r2SCAN meta-GGA gives substitutional Nb on the Si site in HP-clinoenstatite magnesium metasilicate (1 out of 8) (remark: doubtful: two programs disagree under PBEsol) a highest spin moment of any atom of 0.456 μ_B.

r2SCAN meta-GGA predicts that hexagonal Co3Mo4 [P6/mmm, hexagonal] has a ΔH_f of 0.13 eV per atom.

DFT (PBEsol) predicts that Gd substituting for In in AuIn2 [Fm-3m] (1 in 16) (remark: doubtful) has a DOS near E_F (about ±0.4 eV) of 0.497 states/eV per atom.

TM gives a (010)-oriented surface of orthorhombic In5PAs3Sb [Imm2, orthorhombic] (8.7 Å thick film) an ionisation energy of 4.74 eV.